formula	symmetry	method	result
BeSO4	F-43m	HSE03	calculated band gap E_g 7.62 eV
LaBiIn2O6	R32	HSE06	calculated min. direct gap 3.121 eV